r2SCAN run on GaZr3N2 [P63/mmc], (10-11) surface plane finished: surface energy = 1.79 J/m²
r2SCAN run on Pt5Cu2Ge [Pbam] finished: energy of formation = -0.25 eV per atom
r2SCAN run on Er2Cu2In [P4/mbm] finished: resistivity at 300 K of a square wire 8 nm wide in r2SCAN, with any correction for spin-orbit coupling = 31.4 μΩ cm, Drude lifetime of the electrons at 300 K in r2SCAN, with any correction for spin-orbit coupling = 7.3 fs, phonon-limited resistivity at 77 K by Ziman's formula in r2SCAN, with any correction for spin-orbit coupling = 8.46 μΩ cm, plasma energy in r2SCAN, with any correction for spin-orbit coupling = 4.02 eV, rise of the phonon-limited resistivity with temperature at 300 K = 0.346 % per K, ratio of the highest to the lowest resistivity by direction in r2SCAN, with any correction for spin-orbit coupling = 2.05
LDA run on ScSe5 [Cmcm] finished: energy of formation = -0.64 eV per atom